Within r2SCAN meta-GGA, the point defect N_i in niobium phosphide [I4_1md, no. 109] is found to have an E_bind (single N interstitial) of -1.55 eV, a lattice volume expansion due to a single nitrogen interstitial of 9.5 Å3 and a change in total magnetic moment of the cell on adding one N atom of 0.00 μ_B.

Within r²SCAN+rVV10, La4Ge2Bi (112) [I-42d, no. 122] is found to have a surface energy per unit area of 1.05 J m-2.

Ga4GeSb2Te [I-4, no. 82] was studied in r2SCAN meta-GGA, where its average volume per atom equals 27.6 Å³ per atom.

Within r2SCAN meta-GGA, Ti3Re2Ni [P4/mmm, no. 123] is found to have a ΔEf of -0.46 eV per atom.